Crystal & Symmetry & Case & Functional & Remark & Engineering shear strain γ at the ideal shear strength [%] \\
\hline
aluminum nitride & No. 216 & under (111)[11̄0] shear, all other stress components relaxed & r2SCAN & not checked against measurements & 30.2 \\